First-principles data

crystal  symmetry  functional  result
LuCu2O4  I41/a  r2SCAN shifted to the HSE06 gap  theoretical absorption onset relative to the band gap 0.05 eV; energy at which direct absorption first reaches 10 per micrometre 1.95 eV; absorption coefficient at 589 nm from direct transitions 16 per μm; maximum theoretical PV efficiency for a 0.5-micrometer-thick absorber (direct absorption only) 21.1 %
C12H14N2O8S2  P21/c  HSE06  theoretical lowest direct bandgap 4.73 eV; bandgap calculated with spin–orbit coupling (SOC) 4.69 eV